Simulation summary

## magnesium orthotellurate (Mg3TeO6) (No. 148)
HSE results
calculated minimum direct energy gap: 5.40 eV
calculated electronic band gap Eg with SOC included: 5.16 eV

## BiCdO2Br (No. 107)
r²SCAN+D4 results
calculated minimum direct energy gap: 2.43 eV

## ordered MgSiAs1.5P0.5 (No. 5)
r²SCANh results
calculated minimum direct energy gap: 1.96 eV
calculated electronic band gap Eg with SOC included: 1.93 eV
calculated density: 3.31 g/cc
energy relative to competing phases: 2 meV atom⁻¹

## Rb2ZnCl4 (Pnma)
HSE results
calculated minimum direct energy gap: 5.94 eV
calculated electronic band gap Eg with SOC included: 5.93 eV